crystal  symmetry  case  theory  remark  E_f [eV]
monoclinic lanthanum tantalate  P21/c, No. 14  neutral missing O atom (site 4 of 4), 24-atom cell, μi = μi(pure element)  SevenNet-l3i5+D3(BJ) (machine-learned potential)  -  6.5
tungsten mononitride  P63/mmc, No. 194  neutral interstitial H atom, 36-atom cell, N-rich growth conditions  PBE  doubtful: it includes the strain energy of another functional's geometry  2.1
Cr23C6-type Ni23B6  -  neutral Ni self-interstitial, 29-atom cell, B-rich growth conditions  PBE  -  1.4
ordered Sc0.75In0.25N  R-3m, No. 166  neutral missing In atom, 32-atom cell, μi = μi(pure element)  PBEsol  -  4.9
Si2CGe  P3m1, No. 156  neutral missing Ge atom (site 2 of 3), 36-atom cell, μi = μi(pure element)  AM05  doubtful: it includes the strain energy of another functional's geometry  -2.5
ordered Si0.5Ge0.5  Cm, No. 8  neutral missing Ge atom (next to 2 Ge and 2 Si), 30-atom cell, Ge-rich growth conditions  PET-MAD-S 1.6 (machine-learned potential)  -  3.5
2H-tin disulfide  -  neutral S self-interstitial, 27-atom supercell at +1% equibiaxial strain parallel to (0001), Sn-rich growth conditions  PBE+D3(BJ)  -  2.2
ordered Ge0.75Si0.25  P3m1, No. 156  neutral interstitial O atom, 32-atom cell, Si-rich growth conditions  PBEsol  -  -2.1
D88 pentavanadium trisilicide  -  neutral missing Si atom, 32-atom cell, V-rich growth conditions  PET-OMat-S (machine-learned potential)  -  2.1
ordered Cd0.25Zn0.75O  P3m1, No. 156  neutral missing O atom (site 1 of 4), 32-atom cell, μi = μi(pure element)  PBE  -  3.8
rutile SnO2  P42/mnm  neutral O vacancy, 24-atom cell, Sn-rich  PET-OMat-S (machine-learned potential)  -  1.5
Al2AsSb  P3m1  neutral Sb vacancy, 36-atom cell, from the pure elements  PBE  doubtful  2.6
strontium cerate  P3m1, No. 156  neutral interstitial Cu atom, biaxially strained by -1.5% in the (0001) plane (ordered-cell indices), supercell of 45 atoms, chemical potentials of the pure elements  r2SCAN  doubtful: it includes the strain energy of another functional's geometry  2.2
Zn3S2Se  Cm, No. 8  neutral missing S atom (site 4 of 4), 36-atom cell, μi = μi(pure element)  LDA  doubtful: it includes the strain energy of another functional's geometry  4.9
InAlO2  P63/mmc  neutral Al vacancy, 32-atom cell, from the pure elements  PBEsol  -  10.8
α-cristobalite silica  -  neutral interstitial Li atom, 24-atom cell, O-rich growth conditions  MACE-MPA-0 (machine-learned potential)  -  -0.4
Cd3S2Se  P31m, No. 157  neutral missing Se atom, 36-atom cell, μi = μi(pure element)  PET-OMat-S (machine-learned potential)  -  2.6
Ba3Al2TiO8  Cm, No. 8  neutral missing O atom (site 8 of 8), 28-atom cell, μi = μi(pure element)  SCAN  doubtful: it includes the strain energy of another functional's geometry  6.3
antimony selenobromide  Pnma, No. 62  neutral Se antisite on the Br site, 24-atom cell, μi = μi(pure element)  PBE+D3(BJ)  -  1.8
Ge7Sn  P3m1  neutral Ge-on-Sn antisite, under +3% of biaxial strain in the (0001) plane, 32-atom cell, Sn-rich  PBE  -  0.0
ScAlCTe  R3m, No. 160  neutral missing Sc atom, 28-atom cell, μi = μi(pure element)  PBE  doubtful: it includes the strain energy of another functional's geometry  5.8
YSc3O6  R3, No. 146  neutral Y antisite on the Sc site (site 3 of 3), 40-atom cell, μi = μi(pure element)  LDA  doubtful: it includes the strain energy of another functional's geometry  0.3
HfSSe  -  neutral missing Se atom in a sheet, 36-atom cell, μi = μi(pure element)  PBEsol  doubtful: it includes the strain energy of another functional's geometry  2.8
Cu2O  Pn-3m  neutral O interstitial, 24-atom cell, O-rich  PBEsol  doubtful: it includes the strain energy of another functional's geometry  -0.1
TiReGe  P31m, No. 157  neutral Ge antisite on the Ti site, 27-atom cell, μi = μi(pure element)  PBEsol  doubtful: it includes the strain energy of another functional's geometry  3.4
wurtzite AlP  P63mc  neutral Al vacancy, 36-atom cell, Al-rich  AM05  doubtful: it includes the strain energy of another functional's geometry  4.9
PtSeTe  P3m1, No. 156  neutral Pt antisite on the Se site, 27-atom cell, μi = μi(pure element)  PET-OMAD-S (machine-learned potential)  -  0.7
HfTi2N3  P-3m1, No. 164  neutral missing N atom (next to 3 Hf and 3 Ti), 24-atom cell, μi = μi(pure element)  PBEsol  -  3.3
Pt2CuAl  P4/mmm, No. 123  neutral missing Cu atom, 32-atom cell, μi = μi(pure element)  PBE  -  1.2
Cd2SeSO8  Pm, No. 6  neutral missing Cd atom (site 2 of 2), 24-atom cell, μi = μi(pure element)  MACE-MPA-0 (machine-learned potential)  -  5.7
Sr2HfTiO6  I4/m, No. 87  neutral Ti antisite on the Sr site, 30-atom cell, μi = μi(pure element)  PBEsol  -  3.3
KInBr2  P-3m1, No. 164  neutral In antisite on the K site, 36-atom cell, μi = μi(pure element)  PBE  -  2.1